Simulation summary

According to DFT-r2SCAN, Zr4Co3Ni intermetallic (space group Pmm2, No. 25) has a volume of 16.4 Å^3/atom.
At the DFT-r2SCAN level, neodymium zirconium nickel arsenide (Nd5Zr3Ni16As12) (space group P-62m, No. 189) shows a heat of formation of -0.89 eV atom⁻¹.